Simulation summary

amorphous InGaZnO4, O atom (bonded to 1 In and 2 Ga; 3.44 Å from the defect) at an O vacancy holding one H (charge -1; as H on metal; the missing O was bonded to 1 In, 2 Ga and 1 Zn; nearest metals Zn at 1.8 Å, Ga at 2.2 Å, Ga at 2.4 Å, In at 2.5 Å and Ga at 2.9 Å) / r2SCAN meta-GGA (remark: not checked against measurements; a learned potential made the glass; it may ionize in a larger cell; metals trap two of the electrons, and in HSE06 such forms are almost never as stable as charge +1; includes a lasting rearrangement of the glass; without the cell's charged background, about 0.2 eV higher per unit of positive charge; with the core hole its sign may differ) / initial-state O 1s binding-energy shift (relative to its element's mean in the defect-free film): 0.08 eV / initial-state O 1s binding-energy shift (relative to the same atom without the defect): -0.09 eV